Calculated properties

When Mn2AlSi (Pmmm) is calculated with DFT-r2SCAN, the Mn 3d electron count per atom (filled states) is 5.9, the normalized first moment of the occupied Mn 3d projected density of states about E_F is -2.72 eV, the Al 3p electron count per atom (filled states) is 2.4, the normalized first moment of the occupied Al 3p projected density of states about E_F is -4.50 eV, the Si 3p electron count per atom (filled states) is 3.1 and the normalized first moment of the occupied Si 3p projected density of states about E_F is -4.66 eV.

We ran DFT-r2SCAN on Ni₂TiIn (Fm3̄m, #225) and found that its In 5p electron count per atom (filled states) is 2.8 and its normalized first moment of the occupied In 5p projected density of states about E_F is -3.46 eV.